amorphous Ga-Zn oxide (Ga:Zn = 1:1), O atom (bonded to 2 Ga and 1 Zn; 3.70 Å from the defect) at an O vacancy holding two H (charge 0; as two H on metals; the missing O was bonded to 2 Ga and 1 Zn; nearest metals Ga at 1.7 Å, Ga at 2.0 Å, Zn at 2.4 Å, Zn at 3.0 Å and Zn at 3.3 Å)
functional: HSE06 on r2SCAN geometries
remark: such values missed their lab check; a learned potential made the glass
nuclear quadrupole coupling constant C_Q of ¹⁷O: 4.97 MHz